Computed values

- HgPbF6 [R-3]: r2SCAN static dielectric constant 9.0
- SnPb3C2Ge2 [Pmm2], (001) in-plane biaxial strain of +1.6%, no out-of-plane cell relaxation: LDA density of states within about 0.2 eV of the Fermi level 0.273 states/eV per atom
- TiZrMo2Si2 [I4mm]: PBEsol formation energy -0.60 eV per atom
- YTiNb2Ge2 [P4mm]: optB86b-vdW formation energy -0.56 eV per atom
- cristobalite-type PNO [I2_12_12_1], (010)-plane biaxial strain: -2%: HSE06 calculated smallest direct gap 7.213 eV
- ordered Hf1.5Ti0.5Sn [Fmm2], using the Hf3TiGe2 cell parameters: OFR2 (remark: doubtful) density of states within about 0.2 eV of the Fermi level 0.286 states/eV per atom
- GeSSe [Cmmm]: r2SCAN+D3(BJ) volume 25.9 Å³ per atom
- Na2SrPbCl6 [R3]: HSE06+BSE binding energy of the lowest direct exciton 1.059 eV, energy of the lowest bright exciton 4.301 eV, refractive index at 589 nm with excitons 1.966
- YCu2Ge2 [I4/mmm]: PBEsol volume 16.3 Å³ per atom
- Hf2CrPd [Fm-3m]: r2SCAN elastic constant C44 51.45 GPa, Poisson's ratio (Hill average) 0.332, longitudinal speed of sound in a polycrystal 4.391 km/s, transverse speed of sound in a polycrystal 2.200 km/s, elastic Debye temperature 285.6 K
- Au2CuSbSe4 [I-42m], external pressure of 1 GPa: TM density of states within about 0.2 eV of the Fermi level 0.447 states/eV per atom
- Cd2OSe [P3m1], at 1 GPa: BLYP calculated band gap 0.00 eV